DFT results

CdCsSb [P6_3/mmc, #194]
functional: MGGAC
calculated band-gap energy: 1.09 eV

MgZn2Se3 [P3m1]
functional: HSE06@PBE
calculated band-gap energy: 2.55 eV